formula & case & method & remark & adsorption energy for molecular (undissociated) adsorption, negative if favorable [eV] \\
\hline
amorphous SiO₂ with 4.1 OH/nm², functionalized by O-H* + WF₆ → O-WF₅* + HF & H2 adsorbed, surface cell area 1.45 nm² & HSE06-D3(BJ)//r2SCAN+rVV10 & not checked against measurements; one patch of a glass that a learned potential made; the reference surface relaxed to a lower form; the slab has a lower form & -0.07 \\
clean (110) surface of tungsten & dicarbonyl(methylcyclopentadienyl)(nitrosyl)molybdenum adsorbed on a full inhibitor layer of butanethiol (bound by BuSH → C4H9* + S* + ½ H2; 2.7 per nm²), surface cell area 1.48 nm² & rev-vdW-DF2//r2SCAN+rVV10 & not checked against measurements & -0.69 \\
amorphous Si₃N₄ with 4.3 NH₂ and 4.3 NH per 100 Å² of surface & bis(ethylcyclopentadienyl)ruthenium adsorbed on a full inhibitor layer of hexafluoroacetylacetone (enol) (bound by Hhfac + NH2* → C5HO2F6* + NH3; 1.7 per nm²), surface cell area 1.16 nm² & r2SCAN+rVV10 & not checked against measurements; one patch of a glass that a learned potential made; the slab has a lower form & -0.71 \\
a-Al₂O₃ slab with 7.2 surface OH per nm² & MoCl5 adsorbed on a full inhibitor layer of pyrrole (bound by pyrrole + OH* → C4H4N* + H2O; 2.7 per nm²), surface cell area 1.11 nm² & r2SCAN+rVV10 & not checked against measurements; one patch of a glass that a learned potential made; the slab has a lower form & -1.51 \\
clean (0001) surface of ruthenium & MoO2Cl2 adsorbed on a full inhibitor layer of acetylacetone (enol) (bound by Hacac → C5H7O2* + ½ H2; 2.5 per nm²), less one molecule per cell,, surface cell area 1.57 nm² & optB88-vdW//r2SCAN+rVV10 & not checked against measurements & -2.24 \\
a-HfO₂ slab with 6.7 surface OH per nm² & tetrakis(dimethylamido)hafnium adsorbed on a full inhibitor layer of 3-hexyne (bound by hexyne + H* → C6H11*; 2.5 per nm²), less one molecule per cell,, surface cell area 1.19 nm² & HSE06-D3(BJ)//r2SCAN+rVV10 & not checked against measurements; one patch of a glass that a learned potential made & -1.16 \\